Simulation summary

Task: estimate the GGA-PBEsol result for RbAuO2 (space group C2/m).
Answer: formation energy -0.82 eV/atom

Task: estimate the HSE06 hybrid DFT result for ordered PbSe0.75Te0.25 (space group Cmmm).
Answer: formation energy -0.56 eV/atom

Task: estimate the r2SCAN meta-GGA result for Cu2Ag (space group P4/nmm).
Answer: formation energy 0.18 eV/atom

Q: What does r2SCAN meta-GGA give for FrRbCuAgTe2 (space group C2/m)?
A: The formation energy is -0.71 eV/atom.